DFT results

[r2SCAN] PtPdAgAl [P4mm, no. 99], neutral Pt_Al, 32-atom supercell, elemental reference states: formation energy = 2.29 eV
[r2SCAN] K8Na3Tl13 [R-3m, no. 166], neutral Na_Tl (next to 4 K, 2 Na and 6 Tl), 24-atom supercell, elemental reference states: formation energy = 0.66 eV
[HSE06] Ti5Ge2Si [Fmmm, no. 69], neutral Va_Ti (14-fold site), 32-atom supercell, elemental reference states (remark: doubtful: it includes the strain energy of another functional's geometry): formation energy = 2.48 eV
[r2SCAN] Sc6Sb2As3Te [C2/m, no. 12], neutral Sc_i, 36-atom supercell, elemental reference states: formation energy = 3.28 eV